Calculated properties

* orthorhombic lutetium molybdate (No. 60): hybrid DFT (HSE06) computed minimum direct band gap 5.55 eV, computed band gap with SOC 5.48 eV
* TlBiTe2 (R-3m): hybrid DFT (HSE06) computed minimum direct band gap 0.68 eV, computed band gap with SOC 0.00 eV
* hexagonal CFO3Tl3 (No. 176): hybrid DFT (HSE06) computed minimum direct band gap 3.90 eV
* calcio-olivine (dicalcium silicate): hybrid DFT (HSE06) computed minimum direct band gap 6.06 eV
* monoclinic Ga4O9V2 (No. 12): hybrid DFT (HSE06) computed minimum direct band gap 3.28 eV, calculated density 5.41 g/cm^3, energy relative to competing phases 4 meV atom⁻¹
* cubic Ba4GeP4 (No. 218): hybrid DFT (HSE06) computed minimum direct band gap 1.68 eV
* Pr3HoO6 (Ia-3): hybrid DFT (HSE06) (remark: 4f levels left out) computed minimum direct band gap 4.77 eV, computed band gap with SOC 4.72 eV
* orthorhombic Ba2MnTe3 (No. 62): SCAN computed minimum direct band gap 1.56 eV
* orthorhombic BiCa2O6V (No. 36): hybrid DFT (HSE06) computed minimum direct band gap 4.37 eV, calculated density 4.86 g/cm^3, energy relative to competing phases -38 meV atom⁻¹
* orthorhombic BaO14Sr4U3 (No. 64): hybrid DFT (HSE06) computed minimum direct band gap 4.06 eV, calculated density 6.67 g/cm^3, energy relative to competing phases -4 meV atom⁻¹
* Cs3Ta(O2)4 (I-42m): hybrid DFT (HSE06) computed minimum direct band gap 5.49 eV, computed band gap with SOC 5.30 eV, calculated density 4.98 g/cm^3, energy relative to competing phases 117 meV atom⁻¹
* monoclinic HfO4Sn (No. 13): hybrid DFT (HSE06) computed minimum direct band gap 5.32 eV, computed band gap with SOC 5.28 eV